DFT results

As4Ga2GeZn (I-42m), temperature: 300 by Boltzmann equation in PET-MAD, on a structure that the potential relaxed and DFT didn't => average phonon thermal conductivity at 300 K from Boltzmann transport with an ML potential 25.65 W/(m K), phonon thermal conductivity in the direction of highest conductivity at 300 K from Boltzmann transport calculations with an ML potential 25.68 W/(m K), phonon thermal conductivity κph in the direction where it is lowest, from the Boltzmann equation with an ML potential at 300 K 25.60 W/(m K), anisotropy factor κ_lat(max)/κ_lat(min) at T = 300 K from the BTE with MLIP force constants 1.00, isotropic average of κl at 300 K in the absence of isotopic disorder (MLFF-based Boltzmann transport calculation) 26.45 W/(m K), mean ratio of phonon linewidth to phonon frequency at 300 K from the Boltzmann equation with MLIP force constants 0.56 %
BiCsKLiO3 (P213), temperature: 300 by Boltzmann equation in PET-MAD, on a structure that the potential relaxed and DFT didn't => average phonon thermal conductivity at 300 K from Boltzmann transport with an ML potential 0.71 W/(m K), phonon thermal conductivity in the direction of highest conductivity at 300 K from Boltzmann transport calculations with an ML potential 0.71 W/(m K), phonon thermal conductivity κph in the direction where it is lowest, from the Boltzmann equation with an ML potential at 300 K 0.71 W/(m K), anisotropy factor κ_lat(max)/κ_lat(min) at T = 300 K from the BTE with MLIP force constants 1.00, isotropic average of κl at 300 K in the absence of isotopic disorder (MLFF-based Boltzmann transport calculation) 0.71 W/(m K), mean ratio of phonon linewidth to phonon frequency at 300 K from the Boltzmann equation with MLIP force constants 4.70 %
GeO6SbY (P312), temperature: 300 by Boltzmann equation in PET-MAD, on a structure that the potential relaxed and DFT didn't => average phonon thermal conductivity at 300 K from Boltzmann transport with an ML potential 13.78 W/(m K), phonon thermal conductivity in the direction of highest conductivity at 300 K from Boltzmann transport calculations with an ML potential 15.17 W/(m K), phonon thermal conductivity κph in the direction where it is lowest, from the Boltzmann equation with an ML potential at 300 K 11.01 W/(m K), anisotropy factor κ_lat(max)/κ_lat(min) at T = 300 K from the BTE with MLIP force constants 1.38, isotropic average of κl at 300 K in the absence of isotopic disorder (MLFF-based Boltzmann transport calculation) 13.92 W/(m K), mean ratio of phonon linewidth to phonon frequency at 300 K from the Boltzmann equation with MLIP force constants 0.96 %
CaMgS2 (R-3m), temperature: 300 by Boltzmann equation in PET-MAD, on a structure that the potential relaxed and DFT didn't => average phonon thermal conductivity at 300 K from Boltzmann transport with an ML potential 9.92 W/(m K), phonon thermal conductivity in the direction of highest conductivity at 300 K from Boltzmann transport calculations with an ML potential 11.19 W/(m K), phonon thermal conductivity κph in the direction where it is lowest, from the Boltzmann equation with an ML potential at 300 K 9.28 W/(m K), anisotropy factor κ_lat(max)/κ_lat(min) at T = 300 K from the BTE with MLIP force constants 1.21, isotropic average of κl at 300 K in the absence of isotopic disorder (MLFF-based Boltzmann transport calculation) 10.31 W/(m K), mean ratio of phonon linewidth to phonon frequency at 300 K from the Boltzmann equation with MLIP force constants 1.32 %
ScAlO3 (C2/m), temperature: 300, grain: 20 by Boltzmann equation in PET-MAD, on a structure that the potential relaxed and DFT didn't => average phonon thermal conductivity at 300 K from Boltzmann transport with an ML potential 23.54 W/(m K), phonon thermal conductivity in the direction of highest conductivity at 300 K from Boltzmann transport calculations with an ML potential 34.15 W/(m K), phonon thermal conductivity κph in the direction where it is lowest, from the Boltzmann equation with an ML potential at 300 K 15.03 W/(m K), anisotropy factor κ_lat(max)/κ_lat(min) at T = 300 K from the BTE with MLIP force constants 2.27, isotropic average of κl at 300 K in the absence of isotopic disorder (MLFF-based Boltzmann transport calculation) 23.56 W/(m K), mean ratio of phonon linewidth to phonon frequency at 300 K from the Boltzmann equation with MLIP force constants 0.95 %
ordered Ga0.5Al0.5As (I-42d), temperature: 300 by Boltzmann equation in PET-MAD, on a structure that the potential relaxed and DFT didn't => average phonon thermal conductivity at 300 K from Boltzmann transport with an ML potential 35.74 W/(m K), phonon thermal conductivity in the direction of highest conductivity at 300 K from Boltzmann transport calculations with an ML potential 36.19 W/(m K), phonon thermal conductivity κph in the direction where it is lowest, from the Boltzmann equation with an ML potential at 300 K 34.83 W/(m K), anisotropy factor κ_lat(max)/κ_lat(min) at T = 300 K from the BTE with MLIP force constants 1.04, isotropic average of κl at 300 K in the absence of isotopic disorder (MLFF-based Boltzmann transport calculation) 36.22 W/(m K), mean ratio of phonon linewidth to phonon frequency at 300 K from the Boltzmann equation with MLIP force constants 0.40 %; vs lab value: Ga0.5Al0.5As (alloy, F-43m): thermal conductivity = 11 W/(m K) (alloy)
FeO8SbSn2 (Cmmm), temperature: 300 by Boltzmann equation in PET-OMat, on a structure that the potential relaxed and DFT didn't => average phonon thermal conductivity at 300 K from Boltzmann transport with an ML potential 23.01 W/(m K), phonon thermal conductivity in the direction of highest conductivity at 300 K from Boltzmann transport calculations with an ML potential 29.00 W/(m K), phonon thermal conductivity κph in the direction where it is lowest, from the Boltzmann equation with an ML potential at 300 K 19.69 W/(m K), anisotropy factor κ_lat(max)/κ_lat(min) at T = 300 K from the BTE with MLIP force constants 1.47, isotropic average of κl at 300 K in the absence of isotopic disorder (MLFF-based Boltzmann transport calculation) 23.61 W/(m K), mean ratio of phonon linewidth to phonon frequency at 300 K from the Boltzmann equation with MLIP force constants 1.01 %
BaSiO3 (C2/c), temperature: 300 by Boltzmann equation in PET-MAD, on a structure that the potential relaxed and DFT didn't => average phonon thermal conductivity at 300 K from Boltzmann transport with an ML potential 2.45 W/(m K), phonon thermal conductivity in the direction of highest conductivity at 300 K from Boltzmann transport calculations with an ML potential 2.60 W/(m K), phonon thermal conductivity κph in the direction where it is lowest, from the Boltzmann equation with an ML potential at 300 K 2.33 W/(m K), anisotropy factor κ_lat(max)/κ_lat(min) at T = 300 K from the BTE with MLIP force constants 1.12, isotropic average of κl at 300 K in the absence of isotopic disorder (MLFF-based Boltzmann transport calculation) 2.46 W/(m K), mean ratio of phonon linewidth to phonon frequency at 300 K from the Boltzmann equation with MLIP force constants 2.05 %